Computed values

Formula, Space group, Functional, Mean linear thermal expansion coefficient at 300 K within the full quasi-harmonic approximation (r2SCAN) [ppm/K], r²SCAN fraction of the positive part of CTE(300 K) compensated by modes with γi < 0 [%]
Ti2GaN, "P6_3/mmc, hexagonal", r2SCAN, 8.3, 0.00